Computed values

Bi3Mg4 (I-43d, no. 220), neutral bismuth-on-magnesium antisite, 28-atom cell, Bi-rich / PBEsol / E_f 0.21 eV
Pt8LaBaB2 (P6/mmm, no. 191), neutral missing boron atom, 36-atom cell, from the pure elements / BEEF-vdW (remark: doubtful: it includes the strain energy of another functional's geometry) / E_f 0.69 eV
GaRh2V (P4/mmm, no. 123), neutral missing gallium atom, 32-atom cell, from the pure elements / r2SCAN / E_f 1.94 eV
Ni3PtCa2 (R-3m, no. 166), neutral carbon interstitial, 24-atom cell, from the pure elements / PET-OMat-S (machine-learned potential) / E_f 0.26 eV
Cu11Sb3 (Pm, no. 6), neutral missing copper atom (site 4 of 11), 28-atom cell, Cu-rich / PBEsol / E_f 0.40 eV
CrVO4-type PVO4 (Cmcm, no. 63), neutral phosphorus-on-vanadium antisite, 36-atom cell, from the pure elements / r²SCAN+D3(BJ)-ATM (remark: not the ground state; doubtful: it includes the strain energy of another functional's geometry) / E_f 5.71 eV
CoPtNi3 (I4mm), neutral Ni-on-Pt antisite, 25-atom cell, from the pure elements / PBEsol / E_f -0.17 eV
Ti2Hf2GeSi7 (C2, no. 5), neutral missing silicon atom (next to 1 Ge, 3 Hf, 4 Si and 2 Ti), 24-atom cell, from the pure elements / PET-OMAD-S (machine-learned potential) / E_f 2.38 eV
Cu2Pt9Mo (P4/mmm, no. 123), neutral platinum-on-copper antisite, 48-atom cell, from the pure elements / r²SCAN+D3(BJ)-ATM / E_f 0.61 eV
InAg3 (C2/m, no. 12), neutral missing silver atom (site 1 of 3), 32-atom cell, In-rich / r2SCAN / E_f 0.55 eV
Al2Co2Ge (P-3m1, no. 164), neutral germanium-on-aluminum antisite, 30-atom cell, from the pure elements / r2SCAN / E_f 0.34 eV
Ga8Cu4Y (C2/m, no. 12), neutral missing copper atom, 26-atom cell, from the pure elements / optPBE-vdW (remark: doubtful: it includes the strain energy of another functional's geometry) / E_f -0.13 eV
Sn2TiWS8 (C2/m, no. 12), neutral sulfur self-interstitial, 24-atom cell, from the pure elements / PBEsol (remark: doubtful: the cell's symmetry or starting geometry may have kept it from a lower structure) / E_f 2.11 eV
Bi2InSr (P4/mmm, no. 123), neutral strontium-on-indium antisite, 32-atom cell, from the pure elements / r²SCAN+SOC (remark: doubtful: it includes the strain energy of another functional's geometry) / E_f -1.08 eV
Hf2NbS3Te3 (P3m1), neutral Hf vacancy (next to 6 S), 36-atom cell, from the pure elements / HSE06+D3(BJ) (remark: doubtful: it includes the strain energy of another functional's geometry) / E_f 9.88 eV
Sn2Ge4SeTe5 (P1, no. 1), neutral missing tellurium atom (site 3 of 5), 24-atom cell, from the pure elements / PET-MAD-S 1.6 (machine-learned potential) / E_f 1.80 eV
Ga4In4As3Sb5 (P1, no. 1), neutral missing gallium atom (site 2 of 4), 32-atom cell, from the pure elements / HSE06 (remark: doubtful: it includes the strain energy of another functional's geometry) / E_f 3.36 eV
Y3GeTe2 (Immm, no. 71), neutral missing tellurium atom, 30-atom cell, from the pure elements / MACE-MPA-0 (machine-learned potential) / E_f 3.79 eV
Al4Pd4Ca3 (I-42m, no. 121), neutral aluminum-on-palladium antisite, 33-atom cell, from the pure elements / HSE06 (remark: doubtful: it includes the strain energy of another functional's geometry) / E_f 1.57 eV
Pb2In2KCs (P4mm, no. 99), neutral cesium-on-potassium antisite, 24-atom cell, from the pure elements / HSE06 (remark: doubtful: it includes the strain energy of another functional's geometry) / E_f -0.03 eV
ZnAg7Au3 (P3, no. 143), neutral missing silver atom (next to 7 Ag, 2 Au and 2 Zn), 33-atom cell, from the pure elements / HSE06 (remark: doubtful: it includes the strain energy of another functional's geometry) / E_f 0.68 eV
MgIn2SnO6 (R3), neutral Sn vacancy, 40-atom cell, from the pure elements / LDA (remark: doubtful: it includes the strain energy of another functional's geometry) / E_f 11.77 eV
Ga3Rh4Cr (R-3m, no. 166), neutral rhodium-on-gallium antisite (8-fold site), 32-atom cell, from the pure elements / PET-OMat-S (machine-learned potential) / E_f 2.14 eV
Al4GaBa2Si3 (P-4m2, no. 115), neutral missing aluminum atom (site 3 of 3), 40-atom cell, from the pure elements / PBEsol (remark: doubtful) / E_f 0.70 eV